Computed values

Calculations on Cs4NiAg2O2 (space group I4/mmm) with DFT (PBE) yield a ρ of 3.97 g/cc, an energy relative to competing phases of 86 meV atom⁻¹ and an energy of cohesion of 2.68 eV atom⁻¹.